First-principles data

With PBEsol, we obtain for a neutral Te vacancy defect (Vac$_\text{Te}$) (4-fold site) in orthorhombic CdRbTbTe$_{3}$ [Cmcm] (relative to the pure elements, supercell of 36 atoms) (remark: not the ground state) a formation energy of 2.3 eV.

With PBEsol, we obtain for the (11-20) face of trigonal CF$_{2}$N$_{2}$Sr$_{2}$ [P-3m1] (10.0-Å-thick slab) an electron affinity of 1.2 eV.